Relaxed structures from a DFT study of Mo substituting for Ti at the (113) twin boundary in C54 TiSi2

They can include metastable forms and reference structures, such as a clean host or a free molecule. Learned potentials proposed many of the starting structures, and made any amorphous part.

A slab (MoSi96Ti47), relaxed in r2SCAN with the first 20 atoms held:
144
Lattice="9.5151 0 0 3.6002 7.5218 0 0 0 40.75" pbc="T T F"
Si 5.832 3.123 18.405
Si 10.589 3.123 18.405
Si 4.633 6.003 18.535
Si 9.391 6.003 18.535
Ti 3.577 1.875 18.972
Ti 8.335 1.875 18.972
Si 1.158 0.936 19.682
Si 5.915 0.936 19.682
Ti 2.395 4.929 19.682
Ti 7.152 4.929 19.682
Si 4.847 6.037 20.796
Si 9.605 6.037 20.796
Si 2.337 2.722 20.983
Si 7.095 2.722 20.983
Si 7.171 7.128 21.169
Si 11.928 7.128 21.169
Ti 4.743 3.61 21.492
Ti 9.501 3.61 21.492
Ti 1.103 0.764 22.145
Ti 5.861 0.764 22.145
Si 3.607 1.438 6.501
Si 8.365 1.438 6.501
Si 5.986 4.775 6.723
Si 10.744 4.774 6.722
Si 1.201 0.369 7.07
Si 5.958 0.369 7.069
Ti 3.625 3.854 7.303
Ti 8.383 3.854 7.303
Si 5.995 2.653 7.943
Si 10.752 2.653 7.943
Ti 7.216 6.765 7.853
Ti 11.974 6.765 7.853
Si 4.798 5.712 8.592
Si 9.555 5.712 8.591
Si 3.582 1.589 8.894
Si 8.34 1.589 8.894
Si 2.404 4.487 9.41
Si 7.161 4.487 9.41
Ti 1.211 0.487 9.661
Ti 5.969 0.487 9.661
Ti 4.811 3.353 10.213
Ti 9.568 3.353 10.213
Si 7.215 6.82 10.403
Si 11.973 6.82 10.403
Si 2.437 2.23 11.026
Si 7.195 2.23 11.026
Si 4.76 5.723 11.156
Si 9.517 5.723 11.156
Si 4.736 1.112 11.779
Si 9.493 1.112 11.779
Ti 2.406 4.583 11.959
Ti 7.163 4.583 11.959
Ti 5.987 7.487 12.543
Ti 10.745 7.487 12.543
Si 4.802 3.429 12.765
Si 9.56 3.429 12.765
Si 3.64 6.334 13.337
Si 8.398 6.334 13.337
Si 2.361 2.324 13.533
Si 7.118 2.324 13.533
Si 5.945 5.223 14.09
Si 10.703 5.223 14.09
Ti 4.767 1.169 14.316
Ti 9.524 1.169 14.315
Ti 3.588 4.081 14.92
Ti 8.346 4.081 14.92
Si 2.417 0.014 15.095
Si 7.175 0.014 15.095
Si 5.989 2.917 15.717
Si 10.746 2.917 15.717
Si 8.317 6.45 15.858
Si 3.559 6.45 15.858
Si 3.535 1.816 16.439
Si 8.292 1.816 16.439
Ti 5.987 5.264 16.628
Ti 10.744 5.265 16.627
Ti 1.187 0.714 17.243
Ti 5.945 0.714 17.243
Si 3.604 4.074 17.487
Si 8.362 4.074 17.487
Si 7.143 7.067 18.029
Si 11.901 7.067 18.029
Si 2.359 4.873 22.315
Si 7.116 4.874 22.313
Si 3.53 1.902 22.948
Si 8.29 1.9 22.945
Si 4.797 5.929 23.192
Si 9.559 5.928 23.193
Si 5.936 3.076 23.687
Si 10.695 3.078 23.693
Ti 7.149 7.058 23.848
Ti 11.907 7.058 23.852
Ti 3.538 4.166 24.488
Ti 8.297 4.167 24.487
Si 1.14 0.72 24.683
Si 5.89 0.722 24.678
Si 5.94 5.321 25.292
Si 10.689 5.323 25.307
Si 3.59 1.814 25.457
Si 8.346 1.817 25.451
Si 3.607 6.431 26.023
Si 8.362 6.439 26.025
Ti 5.943 2.955 26.232
Ti 10.704 2.954 26.248
Ti 2.359 0.068 26.829
Ti 7.113 0.064 26.81
Si 3.527 4.116 27.025
Si 8.309 4.122 27.017
Si 4.7 1.221 27.633
Si 9.47 1.197 27.614
Si 5.959 5.236 27.761
Si 10.751 5.231 27.803
Si 2.41 2.309 28.413
Si 7.175 2.313 28.36
Ti 3.592 6.367 28.575
Ti 8.34 6.387 28.573
Ti 4.761 3.478 29.142
Ti 9.519 3.467 29.149
Si 7.045 0.003 29.344
Si 5.964 7.5 29.407
Si 7.111 4.61 29.85
Si 2.372 4.596 29.974
Si 9.607 1.096 30.12
Si 4.785 1.097 30.196
Si 4.772 5.712 30.741
Si 9.546 5.735 30.711
Ti 7.172 2.246 30.91
Ti 2.408 2.261 31.003
Mo 11.902 6.89 31.408
Si 4.877 3.4 31.625
Ti 7.139 6.874 31.616
Si 9.534 3.394 31.674
Si 7.325 4.452 32.223
Si 1.09 0.448 32.318
Si 5.994 0.495 32.334
Si 2.348 4.602 32.547
Si 8.435 1.349 33.132
Ti 9.498 5.667 33.247
Ti 4.75 5.572 33.269
Si 3.688 2.835 33.569
Ti 10.681 2.655 33.667
Ti 6.241 2.83 33.711
Si 11.829 6.544 34.043
Si 7.104 5.478 34.252

A slab (MoSi96Ti47), relaxed in r2SCAN with the first 20 atoms held:
144
Lattice="9.5151 0 0 3.6002 7.5218 0 0 0 40.75" pbc="T T F"
Si 5.832 3.123 18.405
Si 10.589 3.123 18.405
Si 4.633 6.003 18.535
Si 9.391 6.003 18.535
Ti 3.577 1.875 18.972
Ti 8.335 1.875 18.972
Si 1.158 0.936 19.682
Si 5.915 0.936 19.682
Ti 2.395 4.929 19.682
Ti 7.152 4.929 19.682
Si 4.847 6.037 20.796
Si 9.605 6.037 20.796
Si 2.337 2.722 20.983
Si 7.095 2.722 20.983
Si 7.171 7.128 21.169
Si 11.928 7.128 21.169
Ti 4.743 3.61 21.492
Ti 9.501 3.61 21.492
Ti 1.103 0.764 22.145
Ti 5.861 0.764 22.145
Si 8.537 1.411 6.471
Si 3.808 1.494 6.535
Si 10.815 4.699 6.701
Si 5.928 4.774 6.703
Si 1.261 0.358 7.064
Si 6.051 0.382 7.052
Ti 8.387 3.839 7.276
Mo 3.624 3.823 7.461
Ti 7.194 6.779 7.834
Ti 11.978 6.751 7.85
Si 5.97 2.663 7.947
Si 10.737 2.627 7.965
Si 9.562 5.715 8.543
Si 4.809 5.699 8.611
Si 3.565 1.606 8.912
Si 8.343 1.585 8.872
Si 2.357 4.493 9.438
Si 7.156 4.485 9.396
Ti 1.208 0.476 9.664
Ti 5.965 0.493 9.651
Ti 4.813 3.353 10.226
Ti 9.551 3.355 10.207
Si 7.218 6.817 10.394
Si 11.969 6.824 10.399
Si 2.428 2.23 11.036
Si 7.194 2.229 11.025
Si 9.506 5.731 11.142
Si 4.76 5.718 11.166
Si 4.731 1.11 11.778
Si 9.492 1.116 11.777
Ti 2.401 4.588 11.969
Ti 7.164 4.585 11.957
Ti 5.988 7.485 12.54
Ti 10.745 7.483 12.543
Si 4.799 3.425 12.773
Si 9.556 3.432 12.762
Si 3.639 6.335 13.341
Si 8.4 6.33 13.334
Si 2.358 2.323 13.538
Si 7.115 2.322 13.529
Si 5.944 5.221 14.089
Si 10.7 5.222 14.095
Ti 4.767 1.165 14.315
Ti 9.523 1.169 14.313
Ti 3.586 4.082 14.922
Ti 8.343 4.08 14.918
Si 2.416 0.012 15.094
Si 7.175 0.014 15.095
Si 5.987 2.916 15.717
Si 10.743 2.917 15.719
Si 8.315 6.45 15.857
Si 3.559 6.451 15.858
Si 3.534 1.815 16.438
Si 8.291 1.815 16.439
Ti 5.986 5.264 16.627
Ti 10.745 5.264 16.628
Ti 1.187 0.714 17.244
Ti 5.945 0.714 17.243
Si 3.605 4.073 17.488
Si 8.362 4.074 17.486
Si 7.144 7.066 18.027
Si 11.901 7.067 18.029
Si 2.36 4.873 22.313
Si 7.117 4.874 22.313
Si 3.531 1.903 22.947
Si 8.288 1.903 22.947
Si 4.797 5.929 23.193
Si 9.555 5.929 23.193
Si 5.938 3.077 23.69
Si 10.696 3.077 23.69
Ti 7.149 7.059 23.85
Ti 11.907 7.059 23.85
Ti 3.537 4.167 24.488
Ti 8.294 4.167 24.488
Si 1.135 0.722 24.682
Si 5.893 0.722 24.682
Si 5.936 5.322 25.295
Si 10.694 5.322 25.295
Si 3.59 1.814 25.456
Si 8.348 1.814 25.456
Si 3.602 6.434 26.025
Si 8.36 6.434 26.025
Ti 5.945 2.955 26.239
Ti 10.703 2.955 26.239
Ti 2.354 0.064 26.827
Ti 7.111 0.064 26.827
Si 3.538 4.114 27.023
Si 8.295 4.114 27.023
Si 4.709 1.212 27.621
Si 9.467 1.212 27.621
Si 5.957 5.233 27.771
Si 10.714 5.233 27.771
Si 2.409 2.306 28.387
Si 7.167 2.306 28.387
Ti 3.585 6.381 28.567
Ti 8.342 6.381 28.567
Ti 4.761 3.463 29.155
Ti 9.519 3.463 29.155
Si 5.947 7.506 29.391
Si 10.704 7.506 29.391
Si 2.344 4.604 29.873
Si 7.101 4.604 29.873
Si 4.793 1.082 30.145
Si 9.551 1.082 30.144
Si 4.757 5.743 30.722
Si 9.515 5.743 30.722
Ti 2.426 2.244 30.959
Ti 7.183 2.244 30.959
Ti 7.085 6.91 31.614
Ti 11.843 6.909 31.614
Si 4.836 3.435 31.695
Si 9.593 3.435 31.695
Si 2.541 4.461 32.239
Si 7.298 4.461 32.239
Si 1.028 0.503 32.331
Si 5.787 0.503 32.331
Si 3.875 1.883 33.248
Si 8.632 1.884 33.248
Ti 4.72 5.645 33.245
Ti 9.477 5.645 33.245
Ti 1.471 2.78 33.714
Ti 6.228 2.78 33.714
Si 7.048 5.505 34.253
Si 11.805 5.505 34.253

A slab (MoSi96Ti47), relaxed in r2SCAN with the first 20 atoms held:
144
Lattice="9.5151 0 0 3.6002 7.5218 0 0 0 40.75" pbc="T T F"
Si 5.832 3.123 18.405
Si 10.589 3.123 18.405
Si 4.633 6.003 18.535
Si 9.391 6.003 18.535
Ti 3.577 1.875 18.972
Ti 8.335 1.875 18.972
Si 1.158 0.936 19.682
Si 5.915 0.936 19.682
Ti 2.395 4.929 19.682
Ti 7.152 4.929 19.682
Si 4.847 6.037 20.796
Si 9.605 6.037 20.796
Si 2.337 2.722 20.983
Si 7.095 2.722 20.983
Si 7.171 7.128 21.169
Si 11.928 7.128 21.169
Ti 4.743 3.61 21.492
Ti 9.501 3.61 21.492
Ti 1.103 0.764 22.145
Ti 5.861 0.764 22.145
Si 5.839 4.912 6.516
Si 10.652 4.941 6.498
Si 2.492 1.47 6.835
Si 7.391 1.469 6.763
Si 9.506 7.112 6.839
Si 4.627 7.033 6.868
Ti 3.523 3.981 7.246
Ti 8.27 3.974 7.237
Ti 7.167 6.728 7.874
Si 5.918 2.873 8.032
Si 10.603 2.933 8.004
Mo 11.899 6.724 7.997
Si 9.577 5.567 8.729
Si 4.789 5.564 8.762
Si 3.676 1.573 8.875
Si 8.441 1.586 8.879
Si 2.345 4.469 9.436
Si 7.12 4.48 9.432
Ti 1.234 0.481 9.54
Ti 5.985 0.481 9.514
Ti 4.789 3.38 10.235
Ti 9.539 3.381 10.252
Si 7.213 6.839 10.404
Si 11.996 6.806 10.449
Si 2.433 2.219 10.988
Si 7.176 2.216 10.983
Si 4.754 5.745 11.225
Si 9.521 5.748 11.209
Si 4.76 1.104 11.738
Si 9.527 1.105 11.745
Ti 2.41 4.586 11.973
Ti 7.167 4.585 11.968
Ti 6.006 7.494 12.552
Ti 10.755 7.497 12.557
Si 4.814 3.419 12.78
Si 9.572 3.425 12.783
Si 3.63 6.338 13.362
Si 8.39 6.339 13.352
Si 2.36 2.326 13.525
Si 7.118 2.329 13.524
Si 5.943 5.223 14.098
Si 10.699 5.226 14.099
Ti 4.767 1.17 14.298
Ti 9.523 1.17 14.302
Ti 3.587 4.082 14.917
Ti 8.343 4.082 14.918
Si 2.415 0.014 15.095
Si 7.172 0.016 15.097
Si 5.991 2.913 15.72
Si 10.748 2.915 15.718
Si 3.563 6.449 15.87
Si 8.319 6.452 15.865
Si 3.54 1.815 16.435
Si 8.297 1.814 16.437
Ti 5.988 5.265 16.632
Ti 10.745 5.264 16.632
Ti 1.19 0.714 17.244
Ti 5.947 0.714 17.245
Si 3.605 4.073 17.486
Si 8.363 4.074 17.487
Si 7.142 7.068 18.031
Si 11.899 7.068 18.032
Si 2.359 4.873 22.313
Si 7.116 4.873 22.313
Si 3.531 1.902 22.947
Si 8.289 1.903 22.947
Si 4.797 5.929 23.192
Si 9.555 5.929 23.193
Si 5.938 3.077 23.69
Si 10.695 3.077 23.69
Ti 7.149 7.059 23.85
Ti 11.906 7.059 23.85
Ti 3.537 4.167 24.487
Ti 8.294 4.167 24.487
Si 1.135 0.722 24.682
Si 5.893 0.722 24.682
Si 5.936 5.322 25.295
Si 10.693 5.322 25.295
Si 3.589 1.814 25.456
Si 8.347 1.814 25.456
Si 3.602 6.434 26.025
Si 8.359 6.435 26.025
Ti 5.944 2.955 26.239
Ti 10.702 2.955 26.239
Ti 2.353 0.064 26.827
Ti 7.111 0.064 26.827
Si 3.537 4.114 27.023
Si 8.295 4.114 27.023
Si 4.708 1.212 27.621
Si 9.466 1.212 27.621
Si 5.955 5.233 27.771
Si 10.713 5.233 27.771
Si 2.408 2.306 28.387
Si 7.166 2.306 28.387
Ti 3.583 6.381 28.567
Ti 8.341 6.381 28.567
Ti 4.76 3.463 29.155
Ti 9.518 3.463 29.155
Si 5.945 7.506 29.391
Si 10.703 7.506 29.391
Si 2.342 4.604 29.873
Si 7.1 4.604 29.873
Si 4.792 1.082 30.144
Si 9.549 1.082 30.144
Si 4.755 5.743 30.722
Si 9.513 5.743 30.722
Ti 2.424 2.244 30.959
Ti 7.182 2.244 30.959
Ti 7.083 6.91 31.614
Ti 11.84 6.909 31.614
Si 4.834 3.435 31.695
Si 9.591 3.435 31.695
Si 2.538 4.461 32.239
Si 7.296 4.461 32.239
Si 1.026 0.503 32.331
Si 5.784 0.503 32.331
Si 3.873 1.883 33.248
Si 8.63 1.883 33.248
Ti 4.717 5.645 33.245
Ti 9.474 5.645 33.245
Ti 1.469 2.78 33.714
Ti 6.227 2.78 33.714
Si 7.045 5.505 34.253
Si 11.802 5.505 34.253

A slab (MoSi96Ti47), relaxed in r2SCAN with the first 20 atoms held:
144
Lattice="9.5151 0 0 3.6002 7.5218 0 0 0 40.75" pbc="T T F"
Si 5.832 3.123 18.405
Si 10.589 3.123 18.405
Si 4.633 6.003 18.535
Si 9.391 6.003 18.535
Ti 3.577 1.875 18.972
Ti 8.335 1.875 18.972
Si 1.158 0.936 19.682
Si 5.915 0.936 19.682
Ti 2.395 4.929 19.682
Ti 7.152 4.929 19.682
Si 4.847 6.037 20.796
Si 9.605 6.037 20.796
Si 2.337 2.722 20.983
Si 7.095 2.722 20.983
Si 7.171 7.128 21.169
Si 11.928 7.128 21.169
Ti 4.743 3.61 21.492
Ti 9.501 3.61 21.492
Ti 1.103 0.764 22.145
Ti 5.861 0.764 22.145
Si 3.619 1.436 6.5
Si 8.378 1.436 6.5
Si 5.984 4.773 6.722
Si 10.742 4.773 6.721
Si 1.205 0.367 7.069
Si 5.962 0.367 7.07
Ti 3.623 3.852 7.302
Ti 8.381 3.852 7.302
Si 5.992 2.651 7.943
Si 10.749 2.651 7.942
Ti 7.214 6.764 7.852
Ti 11.972 6.764 7.852
Si 4.795 5.71 8.592
Si 9.553 5.71 8.591
Si 3.58 1.588 8.892
Si 8.337 1.588 8.892
Si 2.402 4.486 9.409
Si 7.16 4.486 9.409
Ti 1.21 0.486 9.66
Ti 5.968 0.486 9.66
Ti 4.809 3.352 10.213
Ti 9.567 3.352 10.213
Si 7.214 6.819 10.402
Si 11.972 6.819 10.402
Si 2.435 2.229 11.025
Si 7.193 2.229 11.026
Si 4.758 5.722 11.156
Si 9.516 5.722 11.155
Si 4.734 1.111 11.779
Si 9.492 1.111 11.778
Ti 2.405 4.582 11.959
Ti 7.162 4.582 11.959
Ti 5.986 7.486 12.542
Ti 10.743 7.486 12.542
Si 4.801 3.428 12.765
Si 9.558 3.428 12.765
Si 3.639 6.333 13.337
Si 8.397 6.333 13.337
Si 2.36 2.324 13.533
Si 7.117 2.324 13.533
Si 5.944 5.222 14.09
Si 10.701 5.222 14.089
Ti 4.766 1.169 14.315
Ti 9.523 1.168 14.315
Ti 3.587 4.081 14.92
Ti 8.344 4.081 14.92
Si 2.416 0.013 15.094
Si 7.174 0.013 15.094
Si 5.988 2.917 15.717
Si 10.745 2.917 15.717
Si 3.558 6.45 15.858
Si 8.316 6.45 15.858
Si 3.534 1.815 16.439
Si 8.291 1.815 16.439
Ti 5.986 5.264 16.627
Ti 10.744 5.264 16.627
Ti 1.187 0.714 17.243
Ti 5.944 0.714 17.243
Si 3.604 4.074 17.487
Si 8.362 4.074 17.487
Si 7.143 7.066 18.028
Si 11.901 7.066 18.028
Si 2.359 4.873 22.313
Si 7.117 4.873 22.313
Si 3.531 1.902 22.948
Si 8.288 1.903 22.948
Si 4.799 5.927 23.193
Si 9.555 5.928 23.192
Si 5.94 3.076 23.69
Si 10.697 3.076 23.689
Ti 7.15 7.058 23.849
Ti 11.908 7.058 23.849
Ti 3.539 4.166 24.487
Ti 8.296 4.165 24.486
Si 1.137 0.722 24.681
Si 5.895 0.721 24.681
Si 5.936 5.319 25.297
Si 10.695 5.319 25.291
Si 3.593 1.814 25.458
Si 8.35 1.814 25.46
Si 3.603 6.432 26.024
Si 8.361 6.433 26.021
Ti 5.947 2.952 26.242
Ti 10.704 2.955 26.24
Ti 2.356 0.06 26.824
Ti 7.114 0.063 26.827
Si 3.543 4.112 27.024
Si 8.295 4.114 27.026
Si 4.716 1.209 27.625
Si 9.47 1.211 27.624
Si 5.969 5.223 27.777
Si 10.718 5.229 27.764
Si 2.416 2.304 28.383
Si 7.167 2.311 28.396
Ti 3.591 6.38 28.565
Ti 8.336 6.379 28.557
Ti 4.763 3.457 29.161
Ti 9.526 3.461 29.154
Si 5.942 7.511 29.382
Si 10.719 7.511 29.388
Si 2.339 4.607 29.872
Si 7.107 4.605 29.912
Si 4.796 1.067 30.153
Si 9.564 1.086 30.156
Si 4.775 5.734 30.719
Si 9.544 5.73 30.668
Ti 2.431 2.239 30.95
Ti 7.176 2.22 30.976
Ti 7.085 6.879 31.583
Ti 11.86 6.911 31.605
Si 4.847 3.416 31.695
Si 9.602 3.45 31.685
Si 2.579 4.46 32.229
Si 7.328 4.43 32.296
Si 1.055 0.522 32.355
Si 5.756 0.477 32.372
Mo 9.466 5.632 33.096
Si 3.819 1.884 33.224
Si 8.639 1.931 33.264
Ti 4.746 5.645 33.252
Ti 6.192 2.718 33.706
Ti 1.457 2.838 33.73
Si 11.728 5.581 34.192
Si 7.135 5.689 34.194
